DFT results

1. FeIr5 (Cmmm): PBEsol+DMFT maximum long-time d-shell magnetic moment in the paramagnetic phase 1.271 Bohr magnetons, maximum equal-time d-shell moment 2.208 Bohr magnetons, m*/m_band 1.586
2. tetragonal GaIn5P6 (P-4m2): PET-MAD-S 1.6 (machine-learned potential) average volume per atom 24.8 Å³/atom
3. tetragonal Br4LiRu (I-4): r2SCAN+rVV10 (remark: doubtful: a missing or small moment may come from starting with too little spin, or none) largest single-site spin moment (m_max) 0.758 Bohr magnetons
4. rhombohedral ordered Hg0.25Zn0.75Se0.5Te0.5 (R3m): HSE06 calculated energy gap 0.47 eV
5. trigonal Al3AsNP (P3m1), at 16 GPa: vdW-DF3-opt2 average volume per atom 15.5 Å³/atom
6. tetragonal AgAuCa6Ga4 (I4/mmm): SOGGA density of states within about 0.4 eV of the Fermi energy 0.505 states/eV per atom
7. trigonal Ga2InLuN4 (P3m1): r²SCAN density ρ 7.348 g/cc, mean distance to the closest neighbouring atom 2.020 Å, lattice parameter a 3.391 Å, c-axis lattice parameter 11.01 Å, mean Lu-site bond distance (CN = 4) 2.149 Å
8. TaAlF6 (Fm-3m): r2SCANh calculated minimum direct band gap 4.163 eV
9. tetragonal Si5Sn (I-4m2): PET-OMAD-S (machine-learned potential) average volume per atom 22.1 Å³/atom
10. Ba2ScLiO4 (P4/mmm): LDA enthalpy of formation -3.01 eV atom⁻¹
11. hexagonal ordered W0.5Mo0.5S2 (P-6m2): PET-OMAD-S+D3(BJ) (machine-learned potential) (remark: without LO-TO splitting) ω_max(Γ) 468 cm⁻¹
12. monoclinic S3Sc2 (C2/m), uniaxial strain ∥ [010]: -0.75%: LDA (VWN) calculated minimum direct band gap 1.210 eV [observed: unstrained S3Sc2 (Fddd): band gap = 2.78 eV]
13. orthorhombic CaLa2Mg (Pmm2): HSE06 calculated energy gap 0.00 eV
14. cubic InPt2Ti (Fm-3m), keeping the TiNi2In lattice: GAM density of states within about 0.2 eV of the Fermi energy 0.807 states/eV per atom, ⟨vF⟩ 3.388 10⁵ m/s
15. monoclinic F2PtTe (P2_1/m): rVV10 average volume per atom 17.7 Å³/atom
16. rhombohedral AlAs2B (R3m): PBEsol average volume per atom 18.0 Å³/atom
17. hexagonal AlB2 (P6/mmm): LDA bulk modulus K 200 GPa [observed: bulk modulus = 170 GPa]
18. orthorhombic ordered MgS0.6Se0.2Te0.2 (Imm2), +6.75% [100]/[010] shear strain: vdW-DF-cx calculated energy gap 1.70 eV
19. PtCuGa4 (P4/mmm): LAK density of states within about 0.2 eV of the Fermi energy 0.311 states/eV per atom
20. rhombohedral AcHO (R-3m): PBEsol enthalpy of formation -2.18 eV atom⁻¹
21. orthorhombic CdMg2Se2Te (Cmc2_1): PBEsol enthalpy of formation -0.90 eV atom⁻¹
22. tetragonal Ni7PdSi4 (I-42m): PET-OMat-S (machine-learned potential) enthalpy of formation -0.41 eV atom⁻¹
23. tetragonal PtS, uniaxial strain ∥ [100]: -1%: PBEsol E_strain 0.870 meV atom⁻¹, stress along the uniaxial loading direction (positive for tension) -1.519 GPa
24. orthorhombic ordered Mg0.75Zn0.25Se (Cmmm): HSE06 calculated minimum direct band gap 1.556 eV
25. orthorhombic CoGe (Pnma), biaxially strained by -1% in the (010) plane: PBEsol density of states within about 0.2 eV of the Fermi energy 0.824 states/eV per atom, E_strain 1.453 meV atom⁻¹, average in-plane stress (σxx + σyy)/2 (tensile > 0) -1.499 GPa
26. Hf2Ti3Ir (R-3m): PBEsol bulk modulus K 152 GPa
27. In4Ga2P3As3 (P3m1): HSE06 calculated minimum direct band gap 0.773 eV
28. CsRbK2Au2Sb2 (Pm), -1% biaxial strain in the (001) plane: PET-MAD-S 1.6 (machine-learned potential) E_strain 0.552 meV atom⁻¹, average in-plane stress (σxx + σyy)/2 (tensile > 0) -0.205 GPa
29. tetragonal CoMnZn4 (P4/mmm), uniaxial strain ∥ [100]: -1%: LDA magnetization M 0.41 Bohr magnetons per atom
30. tetragonal AgCdZr4 (P4/mmm): PBEsol resistivity ρ at 300 K 47.8 μΩ-cm
31. tetragonal Cl2Cs2K2O (I4/mmm): HSE06 (remark: doubtful: two programs disagree under PBEsol) c-axis lattice parameter 17.53 Å
32. cubic F6MgPb (Fm-3m): r²SCAN enthalpy of formation -2.75 eV atom⁻¹